{"formula": "Fe2O3", "sg": "P-1", "xc": "r2SCAN+U", "magnetisation μ0M [T]": 0.53, "lab value": "Fe2O3 (γ, maghemite, spinel, Fd-3m): saturation magnetisation 0.503 T (298 K, approximate, bulk value)"}